Cl2 Cu1 Mg2 O2 in I4/mmm; MACE-MPA-0 (machine-learned potential); lowest optical phonon at the zone centre (negative if imaginary): -125.8 cm⁻¹
Cu2 Se6 Te1 in P-31m; DFT-PBEsol; lowest optical phonon at the zone centre (negative if imaginary): 53.07 cm⁻¹
anti-CdCl2-type Cs2O, +1.5% biaxial strain in the (0001) plane; PET-OMat-S (machine-learned potential); lowest optical phonon at the zone centre (negative if imaginary): 50.13 cm⁻¹
Co1 Fe3 Pd2 in C2/m; EAM (force field); lowest optical phonon at the zone centre (negative if imaginary): 109.5 cm⁻¹
Au3 Zn1 in Immm; MACE-MPA-0 (machine-learned potential); lowest optical phonon at the zone centre (negative if imaginary): 54.77 cm⁻¹
Al5 Co2 Cu1 Ni2 in P2/m; SevenNet-l3i5 (machine-learned potential); lowest optical phonon at the zone centre (negative if imaginary): 95.82 cm⁻¹
Ca2 Se2 Te1 in I4/mmm; MACE-MPA-0 (machine-learned potential); lowest optical phonon at the zone centre (negative if imaginary): 41.37 cm⁻¹
alpha-Li3N, +1% biaxial strain in the (0001) plane; r²SCAN+D4; lowest optical phonon at the zone centre (negative if imaginary): 30.41 cm⁻¹; mean electronic relative permittivity: 5.116; long-wavelength refractive index (mean over directions): 2.262 [expt.: unstrained Li3N (P6/mmm): refractive index = 2.12 (at 589 nm, only one index listed)]